Simulation summary

Crystal; Symmetry; Case; Theory; Cell parameter along the c axis [Å]; Density ρ [g/cm^3]; Average nearest-neighbor distance [Å]; Shortest Co–neighbor distance in the first coordination shell [Å]; Distance from cobalt to the furthest atom in its first coordination sphere [Å]; Mean transverse normal strain [%]
CoCu; No. 187; uniaxial strain ε = +2% along [112̄0]; GGA-PBEsol; 4.169; 9.209; 2.455; 2.455; 2.536; -0.665